Computed values

compound; space group; case; theory; result
CdSc2Zr; P4/mmm; +0.75% biaxial strain in the (001) plane; DFT (r2SCAN); "electronic density of states near the Fermi level (within about 0.2 eV) 0.946 states/eV per atom; average Fermi velocity 2.483 10⁵ m/s; ΔE vs. the undeformed cell 0.353 meV per atom; half-trace of the in-plane stress tensor (compression negative) 0.571 GPa"
Hg2ZnS2Se; I4mm; -; rSCAN; electronic density of states near the Fermi level (within about 0.2 eV) 0.271 states/eV per atom
MnPdP (manganese palladium phosphide); P-62m; 120° spin configuration; DFT (r2SCAN); "electronic density of states near the Fermi level (within about 0.2 eV) 0.428 states/eV per atom; largest local spin magnetic moment μ_spin 3.906 μ_B"
Fe5Pt4Co; P4/mmm; -; OFR2; "electronic density of states near the Fermi level (within about 0.2 eV) 0.651 states/eV per atom; spin polarisation of the electronic states near the Fermi level -48.88 %; largest local spin magnetic moment μ_spin 3.075 μ_B"
Pd3SeS5; R3; ε_biax = -1% in the (0001) plane; optB88-vdW; electronic density of states near the Fermi level (within about 0.2 eV) 0.325 states/eV per atom
Ta2N; P-31m; +2.4% uniaxial strain along [1-100], other dimensions held; DFT (LDA); electronic density of states near the Fermi level (within about 0.2 eV) 0.374 states/eV per atom
intermetallic AgCu5; P-62m; -; DFT-PBEsol; electronic density of states near the Fermi level (within about 0.2 eV) 0.313 states/eV per atom
intermetallic LaAuGa2Al4; P4/mmm; -; DFT-PBEsol; "electronic density of states near the Fermi level (within about 0.2 eV) 0.248 states/eV per atom; Voigt–Reuss–Hill shear modulus 46.81 GPa; isotropic Young's modulus in the Voigt–Reuss–Hill (VRH) scheme 119.8 GPa; elastic constant C11 131.3 GPa; elastic constant C12 64.05 GPa; elastic constant C13 69.91 GPa"